{"formula": "a shorted capacitor of polar (Pca21) HfO2 (001) between Nb(110) electrodes", "case": "8 cation planes thick, bcc Nb strained to fit the film, abrupt single-domain model, polarization counted from cubic fluorite", "xc": "RPBE on r2SCAN+rVV10 geometries", "remark": "the same calculation in r2SCAN+rVV10 missed its lab check; includes any change in the interface's bonding", "change in the electron barrier on polarization switching (pointing away from the electrode minus toward it) [eV]": -0.47}
{"formula": "a shorted capacitor of wurtzite Al0.67Sc0.33N (0001) between W(110) electrodes", "case": "8 cation planes thick, ordered alloy with zigzag chains of the rarer cation, bcc W strained to fit the film, abrupt single-domain model, with 2/3 N added for each outermost cation at its top interface, at the top electrode", "xc": "RPBE on r2SCAN+rVV10 geometries", "remark": "the same calculation in r2SCAN+rVV10 missed its lab check; an electrode reconstructed; includes any change in the interface's bonding", "change in the electron barrier on polarization switching (pointing away from the electrode minus toward it) [eV]": -0.11}
{"formula": "shorted Hf0.5Zr0.5O2 FeCAP (Pca21 phase, (001) orientation) with RuAl(110) on both sides", "case": "8 cation planes thick, ordered alloy, CsCl-type RuAl strained to fit the film, abrupt single-domain model, polarization counted from cubic fluorite, with 1/2 O added and 1/2 H added for each outermost cation at its top interface, at the bottom electrode", "xc": "RPBE on r2SCAN+rVV10 geometries", "remark": "the same calculation in r2SCAN+rVV10 missed its lab check; includes any change in the interface's bonding", "change in the electron barrier on polarization switching (pointing away from the electrode minus toward it) [eV]": -0.10}
{"formula": "(001)-oriented polar orthorhombic ZrO2 (space group Pca2_1) between short-circuited (110)-oriented molybdenum electrodes", "case": "10 cation planes thick, bcc Mo strained to fit the film, abrupt single-domain model, polarization counted from cubic fluorite", "xc": "LDA on r2SCAN+rVV10 geometries", "remark": "the same calculation in r2SCAN+rVV10 missed its lab check; includes any change in the interface's bonding", "change in the electron barrier on polarization switching (pointing away from the electrode minus toward it) [eV]": 0.03}
{"formula": "hexagonal wurtzite Zn0.67Mg0.33O(0001) slab between the N-terminated (111) surfaces of two HfN electrodes shorted together", "case": "8 cation planes thick, ordered alloy with zigzag chains of the rarer cation, rock-salt HfN strained to fit the film, abrupt single-domain model", "xc": "LDA on r2SCAN+rVV10 geometries", "remark": "the same calculation in r2SCAN+rVV10 missed its lab check; an electrode reconstructed; a band edge is near the Fermi level in r2SCAN+rVV10, so carriers may spill into the film; includes any change in the interface's bonding", "change in the electron barrier on polarization switching (pointing away from the electrode minus toward it) [eV]": 0.60}
{"formula": "shorted ferroelectric capacitor with P4mm PbZr0.5Ti0.5O3(001) meeting the terminal Ni plane of NiAl(001) at both interfaces", "case": "16 cation planes thick, ending in (Zr,Ti)O2 below and PbO above, ordered alloy, CsCl-type NiAl strained to fit the film, abrupt single-domain model, at the bottom electrode", "xc": "PBEsol on r2SCAN+rVV10 geometries", "remark": "the same calculation in r2SCAN+rVV10 missed its lab check; carriers spilled into the film in r2SCAN+rVV10, so barriers and fields reflect a pinned band edge, not the interface; includes any change in the interface's bonding", "change in the electron barrier on polarization switching (pointing away from the electrode minus toward it) [eV]": 1.35}
{"formula": "a shorted capacitor of wurtzite Al0.67Sc0.33N (0001) between Ti-ended TiN(111) electrodes", "case": "8 cation planes thick, ordered alloy with zigzag chains of the rarer cation, rock-salt TiN strained to fit the film, single domain, with Si in place of all the outermost cations at its top interface, at the bottom electrode", "xc": "r2SCAN+rVV10", "remark": "this method missed its lab check; the electrode is strained by up to 5.6%; an interface reacted; carriers spilled into the film in r2SCAN+rVV10, so barriers and fields reflect a pinned band edge, not the interface; includes any change in the interface's bonding", "change in the electron barrier on polarization switching (pointing away from the electrode minus toward it) [eV]": -1.24, "effective screening length [Å]": -0.045}
{"formula": "shorted metal-ferroelectric-metal structure of Pca2_1 Hf0.5Zr0.5O2(001) with Ti-terminated TiN(111) as top and bottom electrodes", "case": "8 cation planes thick, ordered alloy, rock-salt TiN strained to fit the film, abrupt single-domain model, polarization counted from cubic fluorite, with Hf in place of all the outermost cations at its top interface, at the top electrode", "xc": "spin-polarized r2SCAN+rVV10 on geometries relaxed without spin", "remark": "the same calculation in r2SCAN+rVV10 missed its lab check; includes any change in the interface's bonding", "change in the electron barrier on polarization switching (pointing away from the electrode minus toward it) [eV]": -0.20}